Simulation summary

Crystal & Space group & Case & Method & Remark & Result \\
\hline
acid hydrolysis of the In–N bond in the InN cluster model InCl$_{2}$(H$_{2}$O)-NH$_{2}$ by aqueous H$_{3}$O⁺ & - & 3 additional explicit water molecules, 1 M etchant, hydrolysis & ωB97M-V/C-PCM//B3LYP-D4 & this method missed its lab check; the change with temperature is unreliable; the metal has fewer neighbors than in many solids, so may react far more easily than its film; the metal may hold too few waters; ωB97M-V's barriers on metals are below measured ones & log10 of the Eyring rate per bond in s⁻¹ (80 °C, 1 mol/L of etchant) 2.2; log10 of the Eyring rate per bond in s⁻¹ (160 °C, 1 mol/L of etchant) 4.2 \\
amorphous InGaZnO_x (In/Ga/Zn molar ratio 1/1/2) & - & O atom (bonded to 1 In, 1 Ga and 2 Zn; 3.99 Å from the defect) at an O vacancy holding one H (charge +1; as H on metal; the missing O was bonded to 1 Ga and 2 Zn; nearest metals Zn at 1.7 Å, Zn at 1.8 Å, Ga at 2.6 Å, Zn at 3.1 Å and Ga at 3.2 Å) & r2SCAN meta-GGA & such values missed their lab check; a learned potential made the glass & quadrupole coupling C_Q of ¹⁷O 2.65 MHz; field-gradient asymmetry η 0.75 \\
a-Al$_{2}$O$_{3}$/a-SiO$_{2}$ interface with a nearby oxygen vacancy & - & z = 4.7 Å into a-SiO$_{2}$ (z = 0 at interface 1), bonding neighbors: 2 Si & HISS & one site in one model; a metastable level in HSE06; a lower state of another sort isn't counted; the same calculation in HSE06 missed its lab check & transition level above valence band of amorphous Al2O3 (+2/+1) 4.27 eV; transition level above valence band of amorphous Al2O3 (+1/0) 1.38 eV \\
SrGaGe & P63/mmc & r2SCAN structure & r²SCAN + Boltzmann transport with a constant mean free path & this method missed its lab check; the mean Hall coefficient's sign depends on the scattering that is assumed; the bands' parts of the mean Hall coefficient nearly cancel, so unequal scattering could change even its sign & ordinary weak-field Hall coefficient at 295 K (negative if electron-like) (field along a) -1.62 ×10⁻¹⁰ m³/C; ordinary weak-field Hall coefficient at 295 K (negative if electron-like) (field along c) 4.52 ×10⁻¹⁰ m³/C; ordinary weak-field Hall coefficient at 295 K (negative if electron-like) (averaged over directions) 0.426 ×10⁻¹⁰ m³/C \\
substitutional O at the N site in an amorphous HfO$_{2}$ stack between TiN(001) electrodes & - & interface 1, electrode-side interfacial plane, coordination 5 Ti, 8.6×10^13 cm^-2 & DFT (PBEsol) & one site in one model; only its sign was checked against measurements & shift of the electron barrier (positive if the effective work function rises) -0.04 eV \\
H abstraction from adsorbed BH$_{2}$OC(CH$_{3}$)(CHC(CH$_{3}$)(O)), giving BHOC(CH$_{3}$)(CHC(CH$_{3}$)(O))* + H*, on Ni(111) & - & - & r²SCAN+rVV10//rev-vdW-DF2 & the same calculation in rev-vdW-DF2 missed its lab check & activation barrier from the adsorbed reactant 0.17 eV; energy of the transition state relative to the gas-phase reactant -1.88 eV \\
gas-phase reaction W(CO)5(N2) → W(CO)5 + N2 & - & - & a collision-limit estimate on CCSD(T)//PBE0-D3(BJ) & not checked against measurements & log10 of an upper bound on the high-pressure rate constant in s⁻¹ (200 °C) 7.2; log10 of an upper bound on the high-pressure rate constant in s⁻¹ (300 °C) 9.0; log10 of an upper bound on the high-pressure rate constant in s⁻¹ (400 °C) 10.2 \\
gas-phase reaction ZnHEt → ZnH2 + C2H4 & - & - & transition-state theory on ωB97M(2)//PBE0-D3(BJ) & not checked against measurements & log10 of the high-pressure rate constant in s⁻¹ (200 °C) -8.1; log10 of the high-pressure rate constant in s⁻¹ (300 °C) -4.4; log10 of the high-pressure rate constant in s⁻¹ (400 °C) -1.8 \\
amorphous Ta2O5 & - & reaction Ta-O + H2O → Ta-OH + H-O of one molecule with one Ta-O bond, at one 1.81 Å bond picked as typical, with the attacked Ta bonded to 5 O, and the leaving O to 2 Ta at an angle of 141° to the bond & PBE0-D3(BJ) on r²SCAN+rVV10 geometries & barely checked against measurements; a learned potential made the glass; other bonds change too; probably about 0.2 eV too low, to judge by coupled cluster on molecules; the search is unsure in glasses with a metal; includes the molecule's move from another atom, where it may react more easily; the attacked bond doesn't fully break & activation barrier (from the molecule's lowest state beside the bond) 1.28 eV \\
cubic ScAu$_{2}$In & No. 225 & r2SCAN-optimized geometry & LAK & - & ballistic conductance per area (across the (001) plane) 0.643 ×10¹⁵ S/m²; ballistic conductance per area (across the (110) plane) 0.653 ×10¹⁵ S/m²; ballistic conductance per area (across the (111) plane) 0.697 ×10¹⁵ S/m² \\
ion-pair production in the gas phase (e + Ti(O)H$_{2}$ → Ti(O)H⁺ + H⁻ + e) & - & - & r²SCAN-D4//ωB97X-D3(BJ) & not checked against measurements & thermochemical threshold energy at 0 K 9.63 eV \\
Mo(PF2) adsorbed on Mo(110) & - & - & RPBE//rev-vdW-DF2 & the same calculation in rev-vdW-DF2 missed its lab check; some starts fell apart, so it may be short-lived & formation energy (against Mo(s), HF(g), PH3(g) and H2(g)) -0.84 eV \\
polar o-phase (Pca21) HfO$_{2}$ (111) film with 3 layers of metal ions and vacuum on both sides & - & polar axis along c, 4 H$_{2}$O adsorbed on each surface and 1 H⁺ transferred from the positive to the negative surface per 45 Å² cell & r²SCAN+rVV10 & not checked against measurements & mean bond length in cation layer 1 (counted from the polarization's positive face) 2.137 Å; mean bond length in cation layer 2 (counted from the polarization's positive face) 2.129 Å; mean bond length in cation layer 3 (counted from the polarization's positive face) 2.130 Å \\
AlCl3 adsorbed on low-cristobalite SiO2(101) with a surface F density of 4.9 nm⁻² & - & molecular adsorption, coverage 0.61 nm⁻² & RPBE-D3//r²SCAN+rVV10 & not checked against measurements & adsorption energy (against half a free Al2Cl6 molecule) 0.08 eV \\
low-density amorphous InGaZnO$_{4}$ (5.53 g/cm³) & - & O atom (bonded to 3 In and 1 Ga; 3.15 Å from the defect) at interstitial H (charge -1; as a hydroxyl; nearest metals Ga at 2.4 Å, In at 2.8 Å, In at 2.8 Å, Ga at 2.9 Å and Zn at 2.9 Å) & HSE06 on r²SCAN geometries & such values missed their lab check; a learned potential made the glass; it may ionize in a larger cell; metals trap two of the electrons, and in HSE06 such forms are almost never as stable as charge +1; includes a lasting rearrangement of the glass & quadrupole coupling C_Q of ¹⁷O 2.70 MHz \\
two-atom system of uncharged Cu and Ta in free space & - & energies in the center-of-mass system, collision at zero impact parameter, lowest state found & scalar-relativistic MP2 & not checked against measurements & distance of closest approach (at 300 eV) 0.855 Å \\
an isolated pair of neutral Si and Zn atoms & - & lowest electronic state found, classical scattering by the repulsive part of the potential, by centre-of-mass energy & scalar-relativistic CCSD(T) & not checked against measurements & momentum-transfer cross section (at 100 eV) 2.99 Å²; momentum-transfer cross section (at 300 eV) 1.78 Å²; momentum-transfer cross section (at 1000 eV) 0.900 Å²; momentum-transfer cross section (at 3000 eV) 0.417 Å² \\
Si2N2O & - & recoiling O atom, sinoite structure, axes c < b < a, bonded to 2 Si, 200-atom cell at 0 K, kicked along [0.34 -0.12 -1], 70° from pointing at a bonded neighbour, on a line that passes 0.9 Å from the N atom 3.4 Å ahead, one trajectory after a recoil of 10.9 eV & r²SCAN molecular dynamics & - & potential energy over the perfect crystal's (at 2.94 fs) 0.87 eV; potential energy over the perfect crystal's (at 3.92 fs) 1.36 eV; potential energy over the perfect crystal's (at 5.91 fs) 2.32 eV; potential energy over the perfect crystal's (at 9.06 fs) 3.81 eV; potential energy over the perfect crystal's (at 12.5 fs) 5.42 eV; potential energy over the perfect crystal's (at 19.35 fs) 7.65 eV \\
MoOCl$_{4}$ on clean Cu$_{2}$O(111) & - & coverage 0.81 per nm², reacted: split into MoOCl3 (on Cu and O) and Cl (on Cu), 1 Mo-Cl bond opened & rev-vdW-DF2//r²SCAN+rVV10 & not checked against measurements; the surface is metastable, as it has a lower form; other products may be lower & reactive adsorption energy from the gas (negative if exothermic) -3.77 eV \\
amorphous InGaZnO_x (In/Ga/Zn molar ratio 4/2/3) & - & O atom (bonded to 2 In, 1 Ga and 1 Zn; 2.82 Å from the defect) at an O vacancy holding one H (charge -1; as H on metal; the missing O was bonded to 1 In, 1 Ga and 2 Zn; nearest metals In at 1.4 Å, In at 2.1 Å, In at 2.1 Å, Zn at 3.0 Å and Ga at 3.4 Å) & LAK on r²SCAN geometries & such values missed their lab check; a learned potential made the glass; metals trap two of the electrons, and in HSE06 such forms are almost never as stable as charge +1 & quadrupole coupling C_Q of ¹⁷O -2.22 MHz \\
two-atom system of uncharged Kr and Rh in free space & - & lowest state found, E(AB) − E(A) − E(B) & scalar-relativistic CCSD(T) & not checked against measurements; less sure, as one determinant describes the pair poorly & interaction energy (2.6 Å apart) 0.053 eV \\
amorphous-phase Y$_{2}$Si$_{2}$O$_{7}$ & - & reaction Si-O + H2O → Si-OH + H-O of one molecule with one Si-O bond, at one 1.62 Å bond picked for a low transition state, with the attacked Si bonded to 4 O, and the leaving O to 1 Si and 2 Y at angles of 94° and 126° to the bond, in the product & r²SCAN+rVV10 & a learned potential made the glass; other bonds change too; the attacked bond doesn't fully break & Bader charge of the attacked Si 3.23 e; Bader charge of the leaving O -1.46 e; Bader charge of the molecule's O -1.44 e; Bader charge of the transferred H 0.64 e \\
the reaction N(CH3)2* → CH3NCH2* + H* on Si-terminated ZrSi2(021) (axes c < a < b) & - & - & RPBE//rev-vdW-DF2 & - & activation barrier from the adsorbed reactant 1.42 eV \\
2H-tungsten(IV) selenide & No. 194 & $\mathrm{H_{Se}}$ defect & HSE06 hybrid DFT & this method missed its lab check on levels & emission width at 300 K (hole capture at charge -1) 0.17 eV \\
elemental silicon & - & $\mathrm{As_{Si}}$-$\mathrm{C_{i}}$ pair, lowest-energy configuration for each charge state & r2SCAN meta-GGA & - & lowest principal value of the elastic dipole (positive if it expands the crystal) (charge -1, Fermi level at the valence band top) -5.5 eV; middle principal value of the elastic dipole (positive if it expands the crystal) (charge -1, Fermi level at the valence band top) 1.7 eV; highest principal value of the elastic dipole (positive if it expands the crystal) (charge -1, Fermi level at the valence band top) 16.1 eV \\
an isolated pair of neutral Cu and Kr atoms & - & lowest electronic state found, relative to the separate atoms & scalar-relativistic Hartree-Fock & not checked against measurements & interaction energy (0.25 Å apart) 10613.0 eV; interaction energy (0.3 Å apart) 6971.6 eV; interaction energy (0.35 Å apart) 4608.1 eV; interaction energy (0.4 Å apart) 3187.3 eV; interaction energy (0.45 Å apart) 2297.1 eV; interaction energy (0.5 Å apart) 1676.1 eV \\
Ga$_{2}$O$_{3}$ with an amorphous structure & - & nearest metal to an H on metal at an O vacancy holding one H (charge -1; with two electrons trapped on metals) & LAK ΔSCF on r²SCAN geometries & not checked against measurements; a learned potential made the glass; without the cell's charged background, about 0.2 eV higher per unit of positive charge; some sites include a lasting rearrangement of the glass; most sites are probably less stable than at charge +1 & core-level Ga 2p binding-energy shift (relative to its element's mean in the defect-free film, mean over 10 sites where that is Ga) -0.07 eV; core-level Ga 2p binding-energy shift (relative to its element's mean in the defect-free film, lowest of 10 sites where that is Ga) -0.48 eV; core-level Ga 2p binding-energy shift (relative to its element's mean in the defect-free film, highest of 10 sites where that is Ga) 0.39 eV; core-level Ga 2p binding-energy shift (relative to its element's mean in the defect-free film, mean over the 3 sites where it's bonded to 3 O and 1 H) -0.08 eV; core-level Ga 2p binding-energy shift (relative to its element's mean in the defect-free film, mean over the 7 sites where it's bonded to 4 O and 1 H) -0.06 eV \\
the gas-phase ion-pair formation e⁻ + SiOF2 → SiF2⁺ + O⁻ + e⁻ & - & - & CCSD(T)//ωB97X-D3(BJ) & not checked against measurements & thermochemical threshold energy at 0 K 14.60 eV \\
gaseous CoHCl2 & - & name: dichlorohydridocobalt & CCSD(T)//ωB97X-D3(BJ) & not checked against measurements; spin-contaminated & vertical ionization energy 10.22 eV; adiabatic ionization energy (the cation is rearranged) 8.29 eV; vertical electron affinity 2.65 eV; adiabatic electron affinity 3.21 eV \\
Sc,V-codoped polar orthorhombic ZrO$_{2}$ (Pca2₁) with 9.38% Sc and 9.38% V on the cation sites & - & fully relaxed Zr$_{26}$Sc$_{3}$V$_{3}$O$_{64}$ supercell, one special quasi-random structure & HSE06 hybrid DFT & not checked against measurements & mean optical permittivity 4.77 \\
gaseous InCl(NH3)⁺ & - & doublet, cation of: amminechloroindium & ωB97X-D3(BJ) & - & In-Cl distance 2.287 Å; In-N distance 2.302 Å; Cl-In-N angle 102 degrees \\
rearranged form of bare C54-TiSi2(001), after adsorbing 3.8 H per nm² & - & reaction H(g) → H(surface), periodic surface cell, 1.57 nm² in area & RPBE//r²SCAN+rVV10 & not checked against measurements & mean reaction energy (from zero up to this coverage) -2.30 eV \\